Computed values

At the BEEF-vdW level, V2MoWO10 (space group P-4) (remark: not the ground state; doubtful: it relaxed to a cell whose proportions differ from the given one's by over 8%) shows a hole effective mass (harmonic mean over directions) of 2.432 mₑ and a maximum site-projected spin moment of 0.929 μ_B.

According to MACE-MPA-0 (machine-learned potential), Mn1 Se4 Sn1 Tl2 (space group I-42m, no. 121) has a maximum phonon frequency at Γ (simulation cell) of 229.1 cm⁻¹.

According to DFT (PBEsol), As2 Lu1 Mg2 (space group P-3m1, no. 164) has a ρ of 5.845 g cm⁻³, an average nearest-neighbor distance of 2.669 Å, an a-axis lattice constant of 4.290 Å, a cell length c of 6.656 Å and a Lu-site bond length averaged over the 6 nearest neighbours of 2.930 Å.

According to SCAN, Ge3 Si4 (space group R3m, no. 160) has a calculated smallest valence-to-conduction band gap at the same k-point of 1.124 eV.

At the EAM (force field) level, Al (space group P6/mmm, no. 191) shows a lowest ω_opt(Γ) (< 0 if imaginary) of 33.32 cm⁻¹.

At the r2SCAN meta-GGA level, K1 Rb3 Se2 (space group P-4m2, no. 115) shows a hole effective mass (harmonic mean over directions) of 2.660 mₑ.

According to HSE06 hybrid DFT, Ba2 O4 Ta1 (space group I4/mmm, no. 139) has a calculated band gap Eg of 0.00 eV.

According to GW (G0W0 from HSE06), O4 Pb1 Si1 (space group P-421m, no. 113) has a calculated smallest valence-to-conduction band gap at the same k-point of 1.779 eV.

At the PET-OMAD-S (machine-learned potential) level, Ag1 Ga2 La1 (space group R-3m, no. 166) shows a G_VRH of 27.10 GPa, an E_Hill of 71.55 GPa, an elastic constant C11 of 127.1 GPa, an elastic constant C12 of 51.84 GPa, an elastic constant C13 of 48.61 GPa and an elastic constant C33 of 71.62 GPa.

According to DFT (PBEsol), Ga1 In1 S2 (space group Pmn21, no. 31) (uniaxial [010] strain of -2.4%) (remark: doubtful: it relaxed to a cell whose proportions differ from the given one's by over 8%) has an E_strain of 4.108 meV per atom and a uniaxial stress (tension positive) of -2.578 GPa.

At the HSE06 hybrid DFT level, Al1 In1 Mg1 S1 Se3 (space group P1, no. 1) shows a calculated band gap Eg of 2.92 eV.

At the r2SCAN meta-GGA level, Ag5 Ba2 Bi1 S1 Se5 (space group Cm, no. 8) shows an a-axis lattice constant of 14.21 Å, a length of lattice vector b of 4.375 Å, a cell length c of 11.69 Å, a ρ of 6.645 g cm⁻³, an average nearest-neighbor distance of 2.761 Å and a β angle of the conventional unit cell of 94.59 °.

According to WC, Al3 Ni1 W2 (space group R-3m, no. 166) has an electronic density of states near the Fermi level (within about 0.2 eV) of 0.415 states/eV per atom.

At the r2SCAN meta-GGA level, F6 Tl2 Zr1 (space group P-3m1, no. 164) shows a calculated band gap Eg of 5.39 eV.

At the rVV10 level, Br2 I2 Mo1 O1 (space group C2/m, no. 12) (ε_biax = +0.75% in the (001) plane) shows an electronic density of states near the Fermi level (within about 0.2 eV) of 0.326 states/eV per atom, an E_strain of 1.210 meV per atom and an avg. in-plane stress (+ = tension) of 0.953 GPa.

At the r2SCAN+D3(BJ) level, S1 Se5 Te2 W4 (space group P1, no. 1) shows a mean atomic volume of 21.6 Å³/atom.

At the HSEsol level, Al3 As1 In1 P3 (space group Pmm2, no. 25) (cell parameters taken from GaAl3P3As) shows a calculated smallest valence-to-conduction band gap at the same k-point of 2.047 eV.

At the DFT (PBEsol) level, Ga1 Nb1 (space group Cmcm, no. 63) shows a mean atomic volume of 16.2 Å³/atom.

According to DFT (PBEsol), Ca1 S2 (space group I4/mcm, no. 140) has a hole effective mass (harmonic mean over directions) of 0.431 mₑ, a G_VRH of 38.58 GPa, an E_Hill of 95.76 GPa, an elastic constant C11 of 106.4 GPa and an elastic constant C12 of 68.18 GPa.

At the rev-vdW-DF2 level, Heusler Ni2ZnGe shows a formation energy per atom of -0.24 eV per atom.

At the DD-RSH-CAM level, RbScF2Cl2 (space group P4/mmm) shows a calculated band gap Eg of 9.22 eV.

At the r2SCAN+rVV10 level, Al1 Si1 Te3 (space group C2/m, no. 12) (ε_biax = +0.5% in the (001) plane) shows an E_strain of 0.590 meV per atom and an avg. in-plane stress (+ = tension) of 0.631 GPa.

According to HSE06 hybrid DFT, Pt5GaP (space group P4/mmm) (-4.5% uniaxial strain along [110], other dimensions held) (remark: without LO-TO splitting) has a highest Γ-point phonon frequency of 402 cm⁻¹.

At the HISS level, B3N2As (space group P3m1) (at 2 GPa) shows an electronic density of states near the Fermi level (within about 0.2 eV) of 0.037 states/eV per atom.